{"compound": "Pd2Se3", "space_group": "R-3c", "system": "S substituting for Se, 1 in 24", "method": "TM", "density of electronic states g(E) within roughly 0.4 eV on either side of the Fermi level [states/eV per atom]": 0.530}
{"compound": "niobium(II) sulfide", "space_group": "P3m1, trigonal", "method": "vdW-DF3-opt1", "density of electronic states g(E) within roughly 0.4 eV on either side of the Fermi level [states/eV per atom]": 0.607}
{"compound": "Cr3Si", "space_group": "Pm-3n", "system": "Cu substituting for Cr, 1 in 24", "method": "DFT-r2SCAN", "density of electronic states g(E) within roughly 0.4 eV on either side of the Fermi level [states/eV per atom]": 0.697}
{"compound": "MnFeSi2", "space_group": "P4/mmm, tetragonal", "method": "HSE12", "remark": "doubtful: a missing or small moment may come from starting with too little spin, or none", "density of electronic states g(E) within roughly 0.4 eV on either side of the Fermi level [states/eV per atom]": 0.439}
{"compound": "TiMoC", "space_group": "R3m, rhombohedral", "system": "neutral V_Ti center (site 1 of 2), simulation box of 24 atoms", "method": "DFT-r2SCAN", "density of electronic states g(E) within roughly 0.4 eV on either side of the Fermi level [states/eV per atom]": 0.676}
{"compound": "HfTi2SnS8", "space_group": "C2/m, monoclinic", "system": "Sb_S center (next to 1 Hf and 2 Ti), 1 in every 32 substituted", "method": "r²SCAN+rVV10", "density of electronic states g(E) within roughly 0.4 eV on either side of the Fermi level [states/eV per atom]": 0.316}
{"compound": "ScFe4Ga", "space_group": "F-43m", "system": "Mn substituting for Fe, 1 in 16", "method": "DFT-PBEsol", "density of electronic states g(E) within roughly 0.4 eV on either side of the Fermi level [states/eV per atom]": 0.897, "electron spin polarization in an energy window around EF [%]": -1.85, "total magnetic moment per cell [μ_B]": 23.77, "maximum site-projected spin moment [μ_B]": 1.721}
{"compound": "Ti9TaPd17", "space_group": "I4mm, tetragonal", "method": "r²SCAN+SOC", "density of electronic states g(E) within roughly 0.4 eV on either side of the Fermi level [states/eV per atom]": 0.666}
{"compound": "Pt7AlGe2", "space_group": "I4/mmm, tetragonal", "method": "r²SCAN+SOC", "density of electronic states g(E) within roughly 0.4 eV on either side of the Fermi level [states/eV per atom]": 0.417}
{"compound": "Ca3Cu2Mn2Sb4", "space_group": "P-3m1", "method": "DFT-HSE06", "density of electronic states g(E) within roughly 0.4 eV on either side of the Fermi level [states/eV per atom]": 0.067, "maximum site-projected spin moment [μ_B]": 4.373}
{"compound": "HfZr3NbN5", "space_group": "Cm", "system": "C substituting for N (site 5 of 5), 1 in 15", "method": "OFR2", "density of electronic states g(E) within roughly 0.4 eV on either side of the Fermi level [states/eV per atom]": 0.335}
{"compound": "MgPt6Al", "space_group": "P4/mmm, tetragonal", "method": "vdW-DF-cx", "density of electronic states g(E) within roughly 0.4 eV on either side of the Fermi level [states/eV per atom]": 0.677}
{"compound": "ScHf3Te8", "space_group": "C2/m, monoclinic", "system": "neutral Sc_Hf center (site 1 of 2), simulation box of 24 atoms", "method": "MS-PBEl", "remark": "doubtful: a label or description may not fit the structure that was computed", "density of electronic states g(E) within roughly 0.4 eV on either side of the Fermi level [states/eV per atom]": 0.333}
{"compound": "Cu3AsS4", "space_group": "P-43m", "method": "HSE12s", "density of electronic states g(E) within roughly 0.4 eV on either side of the Fermi level [states/eV per atom]": 0.079}
{"compound": "La3Rh2AgIn3", "space_group": "P31m, trigonal", "system": "neutral V_La center, simulation box of 27 atoms", "method": "DFT-r2SCAN", "density of electronic states g(E) within roughly 0.4 eV on either side of the Fermi level [states/eV per atom]": 0.621}
{"compound": "CoNiCu2", "space_group": "P3m1, trigonal", "system": "neutral V_Cu center (next to 3 Co and 9 Cu), simulation box of 36 atoms", "method": "DFT-r2SCAN", "density of electronic states g(E) within roughly 0.4 eV on either side of the Fermi level [states/eV per atom]": 0.706, "electron spin polarization in an energy window around EF [%]": -58.83, "total magnetic moment per cell [μ_B]": 23, "maximum site-projected spin moment [μ_B]": 2.000}
{"compound": "CaCu4In", "space_group": "F-43m, cubic", "system": "neutral V_Ca center, simulation box of 24 atoms", "method": "DFT-HSE06", "density of electronic states g(E) within roughly 0.4 eV on either side of the Fermi level [states/eV per atom]": 0.376}
{"compound": "RuNiAl2", "space_group": "P4/mmm, tetragonal", "method": "DFT-HSE06", "density of electronic states g(E) within roughly 0.4 eV on either side of the Fermi level [states/eV per atom]": 0.154}
{"compound": "tetragonal yttrium dicarbide", "system": "Se_C center, 1 in every 16 substituted", "method": "DFT-HSE06", "density of electronic states g(E) within roughly 0.4 eV on either side of the Fermi level [states/eV per atom]": 0.196}
{"compound": "Zr2GaC", "space_group": "R3m, rhombohedral", "system": "Li_Ga center, 1 in every 7 substituted", "method": "BEEF-vdW", "density of electronic states g(E) within roughly 0.4 eV on either side of the Fermi level [states/eV per atom]": 0.525}
{"compound": "SrTa2Nb2O6", "space_group": "P4/mmm, tetragonal", "method": "DFT-r2SCAN", "density of electronic states g(E) within roughly 0.4 eV on either side of the Fermi level [states/eV per atom]": 0.211}
{"compound": "RhCu7", "space_group": "Fm-3m, cubic", "system": "neutral H_i center, simulation box of 32 atoms", "method": "r²SCAN+SOC", "density of electronic states g(E) within roughly 0.4 eV on either side of the Fermi level [states/eV per atom]": 0.405}
{"compound": "Cr3Se4", "space_group": "P-1, triclinic", "system": "vanadium incorporated on the chromium sublattice (site 1 of 2), 1 in every 12 substituted", "method": "vdW-DF", "density of electronic states g(E) within roughly 0.4 eV on either side of the Fermi level [states/eV per atom]": 0.374, "electron spin polarization in an energy window around EF [%]": 0.12, "total magnetic moment per cell [μ_B]": 0.916, "maximum site-projected spin moment [μ_B]": 3.512}
{"compound": "V6Cr5Al", "space_group": "C2/m, monoclinic", "system": "Ti_V center (next to 1 Al, 7 Cr and 6 V), 1 in every 12 substituted", "method": "HISS", "remark": "doubtful: the cells may differ in a second way, such as a distortion that only some of them made, so their differences needn't come from the stated change", "density of electronic states g(E) within roughly 0.4 eV on either side of the Fermi level [states/eV per atom]": 0.426}